Simulation summary

O at an interstitial site in a-InGaZnO4, at a site where it rests at charge 0 as a peroxide ion, with O bonded to Ga at 2.00 Å, Zn at 2.28 Å, and O bonded to Ga at 1.93 Å, Zn at 2.14 Å, In at 2.43 Å
functional: HSE06
remark: a learned potential made the glass; not checked against measurements, and a related check on crystals missed; the RPA puts such levels lower in energy; one site in one model; includes a lasting rearrangement of the glass
(0/-2) thermodynamic transition level below the conduction band edge: 0.83 eV